[r2SCAN+rVV10] H-passivated Si(111) (one H per top Si atom) in which 0.9 H/nm² have been swapped for I, surface area of 1.15 nm² per cell (remark: from a provisional projection): pre-modification mean ICOHP of the Si-Si back bonds that survive, at surface Si that becomes bonded to 1 added I = -5.55 eV, mean ICOHP per intact Si–Si back bond in the modified surface, surface Si carrying 1 added I = -5.55 eV